Simulation summary

Formula & Case & Method & Calculated energy gap [eV] \\
\hline
GeTe & (11-20) slab, ~10 Å thick & PBE0@PBE & 1.46 \\